Computed values

PBE-D3 gives the YY[Co(CN)6]2 framework an energy released on binding H2 of 12.2 kJ mol⁻¹ and a maximum diameter of a sphere that can be included of 4.38 Å. r²SCAN predicts that a 4H-SiC crystal grown at 1600 °C (anion share 1) with Al incorporated at 10^18.3 cm⁻³ has a log₁₀(p/cm⁻³) of 17.67, an acceptor depth of 0.160 eV and a dopant supersaturation of -1.22 eV.